Simulation summary

Compound; System; Functional; Remark; Energy relative to the wurtzite-type (B4) structure [meV per formula unit]
zb-Zn0.67Mg0.33O supercell with Na substituted at 4.17% of the cation positions and 2.08% of the O positions emptied to compensate; stress-free, Zn30Mg16Na2O47 SQS supercell, one configuration; PBEsol; not checked against measurements; 30.9
layered hexagonal (held flat) Al0.67Sc0.33N with Ga on 25% of the cation sites; stress-free, one quasi-random Al20Sc16Ga12N48 cell; LDA; not checked against measurements; 99.5
(Mg, Hf)-codoped AlN in the rocksalt structure (4.17% and 4.17% of cation sites, respectively); stress-free, Al44Mg2Hf2N48 SQS supercell, one configuration; PBEsol; the same calculation in r2SCAN+rVV10 missed its lab check; 178.0
zb-GaN:Ca,Ta with Ca on 4.17% and Ta on 2.08% of cation sites; stress-free, Ga45Ca2TaN48 SQS supercell, one configuration; r2SCAN; not checked against measurements; 31.1
zinc blende Al0.67Sc0.33N with Mg on 12.5% of the cation sites and compensating vacancies on 4.17% of the N sites; stress-free, one quasi-random Al26Sc16Mg6N46 cell; r2SCAN+rVV10; not checked against measurements; 131.1
Ga0.75Sc0.25N:O in the held-flat layered hexagonal structure, O on 12.5% of anion sites, compensating cation vacancies on 4.17% of cation sites; stress-free, Ga34Sc12N42O6 SQS supercell, one configuration; LDA; not checked against measurements; 221.6
zinc blende GaN with Ca on 12.5% of the cation sites and Ti on 12.5% of the cation sites; stress-free, one quasi-random Ga36Ca6Ti6N48 cell; PBEsol; "not checked against measurements; sensitive to the k-mesh or electronic state"; 15.8
layered hexagonal phase of Ga0.75Sc0.25N with a boron cation fraction of 4.17%, constrained to stay flat; stress-free, Ga34Sc12B2N48 SQS supercell, one configuration; PBEsol; not checked against measurements; 238.9
zinc blende ZnO with Mg on 25% of the cation sites; stress-free, one quasi-random Zn36Mg12O48 cell; HSE06 on r2SCAN+rVV10 geometries; not checked against measurements; 26.5
rock salt Ga0.75Sc0.25N with Al on 16.7% of the cation sites; stress-free, one quasi-random Ga28Sc12Al8N48 cell; PBEsol; the same calculation in r2SCAN+rVV10 missed its lab check; 371.6
layered hexagonal phase of ZnO with a magnesium cation fraction of 50%, constrained to stay flat; stress-free, Zn24Mg24O48 SQS supercell, one configuration; r2SCAN+rVV10; not checked against measurements; 6.1
rock salt GaN with Zn on 6.25% of the cation sites and Mo on 2.08% of the cation sites; stress-free, one quasi-random Ga44Zn3MoN48 cell; LDA; the same calculation in r2SCAN+rVV10 missed its lab check; 807.2
layered hexagonal (held flat) AlN with Zn on 6.25% of the cation sites and W on 2.08% of the cation sites; stress-free, one quasi-random Al44Zn3WN48 cell; HSE06 on r2SCAN+rVV10 geometries; not checked against measurements; 203.7
rock salt-type ZnO:Mg (58.3% of cations); stress-free, Mg28Zn20O48 SQS supercell, one configuration; LDA; the same calculation in r2SCAN+rVV10 missed its lab check; -75.2
zb-AlN supercell with Be substituted at 6.25% of the cation positions and 2.08% of the N positions emptied to compensate; stress-free, Al45Be3N47 SQS supercell, one configuration; HSE06 on r2SCAN+rVV10 geometries; not checked against measurements; 32.0
zb-GaN:Ca,Ti with Ca on 8.33% and Ti on 8.33% of cation sites; stress-free, Ga40Ca4Ti4N48 SQS supercell, one configuration; LDA; not checked against measurements; 10.7
zinc and zirconium co-doped GaN, hexagonal BN-like polymorph with planarity enforced, 4.17% and 4.17% of cation sites respectively; stress-free, Ga44Zn2Zr2N48 SQS supercell, one configuration; PBEsol; not checked against measurements; 405.4
cubic zinc-blende GaN with 25% of the cations substituted by Dy; stress-free, Ga36Dy12N48 SQS supercell, one configuration; LDA; not checked against measurements; 68.4
zinc and hafnium co-doped GaN, hexagonal BN-like polymorph with planarity enforced, 16.7% and 16.7% of cation sites respectively; stress-free, Ga32Zn8Hf8N48 SQS supercell, one configuration; r2SCAN+rVV10; not checked against measurements; 281.7
(Mg, Ta)-codoped AlN in the rocksalt structure (16.7% and 8.33% of cation sites, respectively); stress-free, Al36Mg8Ta4N48 SQS supercell, one configuration; r2SCAN; the same calculation in r2SCAN+rVV10 missed its lab check; 226.9
GaN constrained to the flat-layered hexagonal structure and containing 18.8% Zn on a cation basis plus compensating V_N on 6.25% of the N sublattice; stress-free, Ga39Zn9N45 SQS supercell, one configuration; HSE06 on r2SCAN+rVV10 geometries; not checked against measurements; 360.5
rock salt Al0.75Sc0.25N with Zn on 8.33% of the cation sites and O on 8.33% of the anion sites; stress-free, one quasi-random Al32Sc12Zn4N44O4 cell; HSE06 on r2SCAN+rVV10 geometries; the same calculation in r2SCAN+rVV10 missed its lab check; 191.4
layered hexagonal phase of ZnO with a magnesium cation fraction of 33.3%, constrained to stay flat; stress-free, Zn32Mg16O48 SQS supercell, one configuration; r2SCAN; not checked against measurements; 53.7
rock salt-type Al0.67Sc0.33N:In (8.33% of cations); stress-free, Al28Sc16In4N48 SQS supercell, one configuration; PBEsol; the same calculation in r2SCAN+rVV10 missed its lab check; 82.8
GaN:O in the held-flat layered hexagonal structure, O on 12.5% of anion sites, compensating cation vacancies on 4.17% of cation sites; fully relaxed Ga46N42O6 supercell; r2SCAN; not checked against measurements; 436.3
cubic zinc-blende AlN with 8.33% of the cations substituted by La; stress-free, Al44La4N48 SQS supercell, one configuration; LDA; not checked against measurements; 41.5
rock salt-type Al0.83Sc0.17N:Lu (4.17% of cations); stress-free, Al38Sc8Lu2N48 SQS supercell, one configuration; HSE06 on r2SCAN+rVV10 geometries; the same calculation in r2SCAN+rVV10 missed its lab check; 226.7
zb-GaN:Mg,Si with Mg on 25% and Si on 25% of cation sites; stress-free, Ga24Mg12Si12N48 SQS supercell, one configuration; r2SCAN+rVV10; not checked against measurements; 27.6
layered hexagonal phase of GaN with an ytterbium cation fraction of 16.7%, constrained to stay flat; stress-free, Ga40Yb8N48 SQS supercell, one configuration; r2SCAN; not checked against measurements; 360.8
layered hexagonal phase of Al0.67Sc0.33N with a gadolinium cation fraction of 4.17%, constrained to stay flat; stress-free, Al30Sc16Gd2N48 SQS supercell, one configuration; r2SCAN+rVV10; not checked against measurements; 96.7
rock salt Al0.75Sc0.25N with P on 8.33% of the anion sites; stress-free, Al36Sc12P4N44 SQS supercell, one configuration; LDA; the same calculation in r2SCAN+rVV10 missed its lab check; 190.6
Zn0.67Mg0.33O in the NaCl (B1) structure with 12.5% gallium on the metal sites and compensating metal vacancies on 6.25% of them; stress-free, Zn23Mg16Ga6O48 SQS supercell, one configuration; LDA; the same calculation in r2SCAN+rVV10 missed its lab check; -35.1